Q: What does LC-ωPBE-D3(BJ)/SMD//B3LYP-D4 with no outer waters give for the aqueous half-reaction [SnF(OH)3(H2O)2] + 2 H⁺ + 2 e⁻ ⇌ [SnF(OH)(H2O)2] + 2 H2O (remark: the same calculation in ωB97M-V/SMD missed its lab check; the method's mean absolute error on like measurements is 0.44 V)?
A: The standard reduction potential vs SHE is 0.21 V.